{"compound": "Ni3Al4Ge3", "space_group": "Im-3m", "method": "r2SCAN meta-GGA", "formation energy from the elements [eV per atom]": -0.2}
{"compound": "GaGeTe", "space_group": "R-3m", "method": "vdW-DF3-opt2", "formation energy from the elements [eV per atom]": -0.2}
{"compound": "NdNi2SbO6", "space_group": "P212121", "method": "r2SCAN+U+rVV10", "formation energy from the elements [eV per atom]": -2.0}
{"compound": "Mn5S8", "space_group": "F-43m", "method": "r2SCAN+rVV10", "formation energy from the elements [eV per atom]": -0.9}
{"compound": "MnSc2HfSe6", "space_group": "R3", "method": "r2SCAN+rVV10", "formation energy from the elements [eV per atom]": -1.6}
{"compound": "In5B6", "space_group": "C2/m", "method": "r2SCAN meta-GGA", "formation energy from the elements [eV per atom]": 0.2}
{"compound": "AlBrF4", "space_group": "P2_1/c", "method": "r2SCAN meta-GGA", "formation energy from the elements [eV per atom]": -2.7}
{"compound": "CuAl2SiTe6", "space_group": "R-3m", "method": "r2SCAN+rVV10", "formation energy from the elements [eV per atom]": -0.2}
{"compound": "SrCdAlF7", "space_group": "Pbca", "method": "r2SCAN meta-GGA", "formation energy from the elements [eV per atom]": -3.6}
{"compound": "Bi3GaTe6", "space_group": "P2_1/m", "method": "r2SCAN+rVV10", "formation energy from the elements [eV per atom]": -0.3}
{"compound": "ZnTa2N4", "space_group": "P4_122", "method": "r2SCAN meta-GGA", "formation energy from the elements [eV per atom]": -0.9}
{"compound": "NaCu2TiTe3", "space_group": "R3m", "method": "r2SCAN meta-GGA", "formation energy from the elements [eV per atom]": -0.5}
{"compound": "Sr8CaAu6O12", "space_group": "P-42_1c", "method": "r2SCAN meta-GGA", "formation energy from the elements [eV per atom]": -2.1}
{"compound": "KBiTe", "space_group": "P-3m1", "method": "optB86b-vdW", "formation energy from the elements [eV per atom]": -0.5}
{"compound": "Ba3IrO6", "space_group": "C2/m", "method": "r2SCAN meta-GGA", "formation energy from the elements [eV per atom]": -2.2}
{"compound": "IrO3F", "space_group": "P21/c", "method": "r2SCAN+rVV10", "formation energy from the elements [eV per atom]": -0.9}
{"compound": "cubic perovskite CaNiH3", "method": "r2SCAN meta-GGA", "formation energy from the elements [eV per atom]": -0.5}
{"compound": "LaMg2MnGaP4", "space_group": "P2_1/m", "method": "r2SCAN+rVV10", "formation energy from the elements [eV per atom]": -0.7}
{"compound": "CoSnSi2", "space_group": "P-3m1", "method": "r2SCAN meta-GGA", "formation energy from the elements [eV per atom]": -0.2}
{"compound": "W4Zn3", "space_group": "P321", "method": "r2SCAN meta-GGA", "formation energy from the elements [eV per atom]": 0.0}
{"compound": "Ta2RhZn", "space_group": "P4/mmm", "method": "r2SCAN meta-GGA", "formation energy from the elements [eV per atom]": -0.3}
{"compound": "MgIn2Ga", "space_group": "Cmcm", "method": "r2SCAN meta-GGA", "formation energy from the elements [eV per atom]": 0.0}
{"compound": "Li7O2", "space_group": "P2_1/m", "method": "r2SCAN meta-GGA", "formation energy from the elements [eV per atom]": -1.3}
{"compound": "ThGaSi", "space_group": "I4_1md", "method": "r2SCAN meta-GGA", "formation energy from the elements [eV per atom]": -0.6}